DFT-LDA gives Ga$_2$V$_3$N [P4$_1$32, #213] (remark: doubtful: it includes the strain energy of another functional's geometry) a formation energy of -0.80 eV/atom.

GGA-PBEsol predicts that Ba3HfSn2O9 [P-3m1] has a formation energy of -2.70 eV/atom.